Computed values

Crystal & Symmetry & Functional & Remark & Highest phonon wavenumber at q = 0 (without LO–TO splitting) [cm-1] \\
\hline
CaEuAl8 & Cmmm & PET-OMat-S (machine-learned potential) & without LO-TO splitting & 387 \\